DFT results

| Crystal | System | Functional | Remark | Result |
|---|---|---|---|---|
| a-GaZnO (Ga:Zn = 2:1) | O atom (neighbours Ga at 1.85 Å (which has 3 O), Ga at 1.92 Å (5 O), Ga at 1.99 Å (5 O); 3.5 Å from the defect) at an O vacancy holding one H (charge -1; as H on metal; the missing O was bonded to 2 Ga and 2 Zn; nearest metals Ga at 1.8 Å, Zn at 2.1 Å, Zn at 2.1 Å, Ga at 2.4 Å and Ga at 3.3 Å) | HSE06 on r²SCAN geometries | such values missed their lab check; a learned potential made the glass; metals trap two of the electrons; includes a lasting rearrangement of the glass | C_Q (e²qQ/h) of ¹⁷O 3.61 MHz; ηQ 0.61 |
| gas-phase dissociative ionization e⁻ + Sb(NMe2) → Sb + NMe2⁺ (rearranged) + 2 e⁻ | - | r²SCAN-D4//ωB97X-D3(BJ) | not checked against measurements; a ground state's spin is unsure | thermodynamic threshold energy at 0 K 7.77 eV |
| HfO2-covered Si(001) | O atom (bonded to 2 Si at 1.68 to 1.69 Å and 1 Hf at 2.72 Å; 4.3 Å from the defect's centre; 0.4 Å into the amorphous HfO2 from the interface) at a Si dangling bond (backed by three Si) with N in place of the Si (charge 0; 1.0 Å into the Si from the interface) in a stack | HSE06 ΔSCF | atoms' shifts narrowly missed their lab check; one small model of the interface | O 1s binding energy shift with respect to the same atom without the defect 0.02 eV |
| monoclinic HfO2(010) sandwiched between W(110) electrodes | O atom (bonded to 1 Si at 1.86 Å and 3 W at 2.09 to 2.31 Å; bonded to the added Si; 1.4 Å outside the electrode's outer plane) at Si on Hf's site (2.8 Å into the monoclinic HfO2(010) from the electrode's outer plane) in a stack | PBEsol ΔSCF on r²SCAN geometries | atoms' shifts narrowly missed their lab check; one small model of the interface; includes a wider rearrangement of the stack; atoms move off their sites; the shift's zero is unsure by a few tenths of an eV | O 1s BE shift (zero at the mean line of defect-free monoclinic HfO2(010), 3–5.5 Å from the metal) 0.36 eV; initial-state binding-energy shift ΔE_init of O 1s w.r.t. the site average in pristine m-HfO2(010) at a distance of 3 to 5.5 Å from the metal 1.12 eV; core-hole screening contribution to the O 1s BE shift, referenced to the average over sites 3–5.5 Å from the metal in defect-free m-HfO2(010) -0.76 eV |
| (Zn, Mo)-codoped t-ZrO2 (P42/nmc) with dopants on 6.25% and 6.25% of cation sites, respectively | stress-free, Zr28Zn2Mo2O64 SQS supercell, one configuration | r2SCAN | the same calculation in r2SCAN+rVV10 missed its lab check; the tetragonal cell is distorted, and is tetragonal only on average | energy relative to the polar orthorhombic Pca2_1 phase -5.8 meV per formula unit |
| amorphous In-Ga oxide (In:Ga = 1:2) | O atom (bonded to 1 In and 2 Ga; 2.85 Å from the defect) at interstitial H (charge -1; as H on metal; nearest metals Ga at 1.5 Å, Ga at 2.8 Å, Ga at 3.0 Å, Ga at 3.3 Å and In at 3.4 Å) | r2SCAN | not checked against measurements; a learned potential made the glass; usually not the lowest form at this charge; without the cell's charged background, about 0.2 eV higher per unit of positive charge; with the core hole its sign may differ | initial-state oxygen 1s core-electron binding energy minus its mean value in the film without defects 0.08 eV; initial-state oxygen 1s core-electron binding energy minus that of the same atom without the defect -0.09 eV |
| OH-terminated α-cristobalite SiO2(101) with 4.9 single Si-OH groups per nm² | band of the antisymmetric deformation of CH3 bonded to O (4 modes per cell) at the reacting site after the step O-Hf(OMe)3* + H2S → O-Hf(OMe)2(SH)* + MeOH (earlier: Hf(OMe)4 monomer binds at O-H and loses OMe as MeOH), lateral cell size 1.6 nm² | r²SCAN+rVV10 | such values missed their lab check in r2SCAN+rVV10; the product may have lower forms | lowest harmonic frequency in the band 1484 1/cm; harmonic frequency ω of the band's highest-frequency mode 1490 1/cm |
| a-GaZnO (Ga:Zn = 1:1) | O atom (bonded to 2 Ga and 1 Zn at 1.85 to 1.97 Å), pristine, quenched model 6 | r²SCAN with semicore states | such values missed their lab check; a learned potential made the glass | C_Q (e²qQ/h) of ¹⁷O 4.53 MHz |